First-principles data

Mg₂VO₇P (Cm, No. 8)
functional: r2SCAN
nearest neighbours (P–O): 1.53 Å
nearest neighbours (V–O): 1.69 Å
nearest neighbours (Mg–O): 2.01 Å

VCoAsO₆ (P-31c, No. 163)
functional: r2SCAN+U shifted to the HSE06 gap
computed onset above band gap: 0.16 eV
onset of direct absorption at 10 per μm: 2.52 eV
direct absorption at 589 nm: 0.00 per μm
efficiency of an ideal solar cell 0.5 μm thick by direct absorption: 14.8 %

scandium platinum germanide (ScPt₂Ge) (Cmcm, No. 63)
functional: r2SCAN
reflectance (450 nm): 50 %
reflectance (550 nm): 49 %
reflectance (633 nm): 49 %
reflectance (650 nm): 49 %

calcium lanthanum iron oxide (CaLaFeO₄) (C222₁, No. 20)
functional: r2SCAN+U
mean Bader charge (Ca): 1.59 e
mean Bader charge (La): 2.11 e
mean Bader charge (Fe): 1.87 e
mean Bader charge (O): -1.39 e

potassium bismuth tantalum oxide (K₄BiTa₃O₁₂) (Im-3m, No. 229)
functional: r2SCAN
r2SCAN gap without the coupling: 1.29 eV

CuFrSb₂S₄ (C2/c, No. 15)
functional: r2SCAN+rVV10
energy above hull: 9 meV/atom
density: 4.92 g/cm³
formation energy with spin-orbit coupling: -0.586 eV/atom

La-Y-Bi compound La₂YBi₃ (I4/mmm, No. 139)
functional: r2SCAN+rVV10
electrons per atom (filled shells, La 5d): 2.0
electrons per atom (filled shells, La 4f): 0.2
band centre from the Fermi level (filled shells, La 4f): -1.26 eV
electrons per atom (filled shells, Y 4d): 1.8
electrons per atom (filled shells, Bi 6s): 1.6
band centre from the Fermi level (filled shells, Bi 6s): -10.39 eV

zirconium disilicide (Cmmm, No. 65)
functional: r2SCAN
interband ε2 (0.5 eV): 44
interband ε2 (0.75 eV): 34
interband ε2 (1 eV): 31
interband ε2 (1.25 eV): 32
interband ε2 (1.5 eV): 31
interband ε2 (2 eV): 23

Hf-Zr-Ru compound HfZr₄Ru (C2/m, No. 12)
functional: r2SCAN
nearest neighbours (Zr–Ru): 2.65 Å
nearest neighbours (Hf–Ru): 3.00 Å

Sc2HfCo2 (C2/c)
functional: r2SCAN
colour CIELAB (L*): 80
colour CIELAB (a*): -2
colour CIELAB (b*): 5
colour CIELAB (C*): 5

Y2IrB10 (Pbam), 193Ir Mössbauer spectrum
functional: r2SCAN
isomer shift against Ir metal (Ir): 0.71 mm/s

Pt₂GeSi₂ (P2₁/m, No. 11)
functional: r2SCAN
mean Bader basin volume (Pt): 22.2 Å³
mean Bader basin volume (Ge): 14.3 Å³
mean Bader basin volume (Si): 13.4 Å³

KCuPO₄·H₂O (P2₁/c, No. 14)
functional: r2SCAN
computed band gap: 1.74 eV

calcium titanium tantalum nitride (Ca₄TiTa₃N₈) (R-3m, No. 166)
functional: r2SCAN
plasma frequency: 4.69 eV
rms Fermi velocity: 5.89 ×10⁵ m/s
resistivity times mean free path: 13.7 ×10⁻¹⁶ Ω m²
lowest plasma frequency: 3.78 eV
highest plasma frequency: 5.08 eV
resistivity times mean free path along best axis: 11.9 ×10⁻¹⁶ Ω m²

barium tin bromide (Ba₃SnBr₂) (Immm, No. 71)
functional: r2SCAN+rVV10
wavelength (dip in reflectance): 610 nm
reflectance (dip in reflectance): 24 %

TiSiS (P4/nmm, No. 129)
functional: r2SCAN
wavelength (dip in reflectance): 470 nm
reflectance (dip in reflectance): 46 %

Sr16Cu8O23 (P-1)
functional: r2SCAN
hole mass (at 17° from [111]): 3.6 m_e

cadmium indium bromide (Cd₃In₂Br₈) (C2/m, No. 12)
functional: r2SCAN+rVV10
volume: 33.0 Å³/atom

Y-Rh-Ga compound YRh₂Ga (Fm-3m, No. 225)
functional: r2SCAN
mean Bader charge (Y): 1.61 e
mean Bader charge (Rh): -0.91 e
mean Bader charge (Ga): 0.21 e

YSc3Ru2 (P4/mmm)
functional: r2SCAN
mean Bader basin volume (Y): 32.6 Å³
mean Bader basin volume (Sc): 12.3 Å³
mean Bader basin volume (Ru): 26.8 Å³

neodymium yttrium sulfide (NdY₃S₆) (P2₁/m, No. 11)
functional: r2SCAN
shear modulus: 35.6 GPa
Young's modulus: 92.5 GPa
Poisson ratio: 0.30
density: 4.21 g/cm³
hydrostatic bulk modulus: 75.6 GPa
universal anisotropy index: 0.28

Ta2CoP (P21/m)
functional: r2SCAN
elastic constant (C46): 15.8 GPa

rubidium actinium thorium selenide (Rb₃Ac₃ThSe₈) (R-3m, No. 166)
functional: r2SCAN+rVV10
energy above hull: 43 meV/atom
cohesive energy: 4.86 eV/atom
density: 5.31 g/cm³
formation energy with spin-orbit coupling: -2.056 eV/atom

NiOsF6 (R-3)
functional: r2SCAN+U
hole mass (in the ab plane): 12 m_e
hole mass (along c): 9.4 m_e

La-Ni-Al compound La₃NiAl₄ (Pmmn, No. 59)
functional: r2SCAN
states at the Fermi level per eV per atom of its element (La 5d): 0.85
states at the Fermi level per eV per atom of its element (La 4f): 0.087
states at the Fermi level per eV per atom of its element (Ni 3d): 0.41
states at the Fermi level per eV per atom of its element (Al 3p): 0.35

Ag-Zn-Ga compound Ag₄ZnGa (Pnma, No. 62)
functional: r2SCAN
plasma frequency: 6.13 eV
rms Fermi velocity: 10.3 ×10⁵ m/s
resistivity times mean free path: 14.3 ×10⁻¹⁶ Ω m²
lowest plasma frequency: 5.63 eV
highest plasma frequency: 6.39 eV
resistivity times mean free path along best axis: 13.5 ×10⁻¹⁶ Ω m²

rubidium silver hafnium sulfide (RbAg₃HfS₄) (P-43m, No. 215)
functional: r2SCAN+rVV10
energy above hull: 85 meV/atom
cohesive energy: 4.13 eV/atom
density: 4.77 g/cm³
formation energy with spin-orbit coupling: -0.871 eV/atom

PbP₂O₇ (P2₁, No. 4)
functional: r2SCAN
energy above hull: 35 meV/atom
cohesive energy: 4.88 eV/atom
density: 4.47 g/cm³
formation energy with spin-orbit coupling: -1.908 eV/atom

Rh-Zn-Ga compound Rh₂Zn₅Ga (Pbam, No. 55)
functional: r2SCAN
interband ε2 (3 eV): 9.1
interband ε2 (5 eV): 11

W-Mn-Ru-Al compound WMnRuAl (F-43m, No. 216)
functional: r2SCAN
mean Bader charge (W): 0.40 e
mean Bader charge (Mn): -0.39 e
mean Bader charge (Ru): -1.95 e
mean Bader charge (Al): 1.94 e

barium plutonium ruthenium oxide (Ba₄PuRu₃O₁₂) (R-3m, No. 166)
functional: r2SCAN+U
resistivity times mean free path along worst axis: 417 ×10⁻¹⁶ Ω m²
spin polarisation of current: 100 %

V₂CsTeO₈ (P-3, No. 147)
functional: r2SCAN
electrons per atom (filled shells, Cs 5p): 6.0
band centre from the Fermi level (filled shells, Cs 5p): -7.81 eV
electrons per atom (filled shells, V 3d): 3.0
band centre from the Fermi level (filled shells, V 3d): -5.06 eV
electrons per atom (filled shells, Te 5s): 1.0
band centre from the Fermi level (filled shells, Te 5s): -10.01 eV